Calculated properties

w-aluminium nitride, Ti$_{Al}$–C$_{N}$, charge -1, spin 1/2, about Cs symmetry, nucleus: Ti with 1 C at 1.93 Å and 3 N at 2.02 to 2.10 Å, part of the defect and with the most spin
functional: HSE
remark: transition-metal guests' couplings missed their lab check; much of the isotropic part may be the PAW potential's error; the orbital term is left out, and may be large
⁴⁷Ti isotropic hyperfine coupling constant: 39.6 MHz

tetragonal strontium titanium trioxide (space group I4/mcm), Ag$_{Ti}$ defect, charge -2, spin 1/2, about Ci symmetry, nucleus: Ti with 6 O at 1.84 to 2.01 Å, 3.89 Å from the atom with the most spin, mean of 2 alike
functional: HSE
remark: hardly checked against measurements for such a metal; some of the distortion may be the host's own
⁴⁷Ti isotropic hyperfine coupling constant: -9.58 MHz
⁴⁷Ti anisotropic hyperfine coupling b (A∥ = a + 2b): -1.59 MHz

anatase titanium(IV) oxide, Y$_{Ti}$–N$_{O}$, charge -1, spin 1/2, about C2v symmetry, nucleus: Ti with 5 O at 1.92 to 1.99 Å and 1 N at 1.97 Å, 1.97 Å from the atom with the most spin, mean of 2 alike
functional: r²SCAN on HSE06 geometries
remark: this charge is never the stable one; in a test radical the isotropic part was over 25% off the all-electron value
⁴⁷Ti isotropic hyperfine coupling constant: 7.52 MHz
⁴⁷Ti anisotropic hyperfine coupling b (A∥ = a + 2b): -0.30 MHz

HfO2 (space group Pca21), Ti on Hf's site next to interstitial H, charge -2, spin 1/2, about C1 symmetry, nucleus: Ti with 7 O at 2.08 to 2.47 Å, part of the defect and with the most spin
functional: DD-PBE0 on HSE06 geometries
remark: transition-metal guests' couplings missed their lab check; much of the isotropic part may be the PAW potential's error; the electron may be partly the host's own; the orbital term is left out, and may be large
⁴⁷Ti isotropic hyperfine coupling constant: 44.8 MHz